When ordered Hf₀.₇₅Ti₀.₂₅S₂ (space group #10) (+1.5% biaxial strain in the (001) plane) is calculated with PBE+D3(BJ), the hole mass (harmonic mean over directions) is 0.606 m_e, the energy relative to the unstrained cell is 4.596 meV/atom and the mean in-plane stress, positive in tension is 2.442 GPa. We ran PBE on Li₂TaNbO₆ (space group #148) (at 4 GPa) (remark: doubtful) and found that its hole mass (harmonic mean over directions) is 1.744 m_e.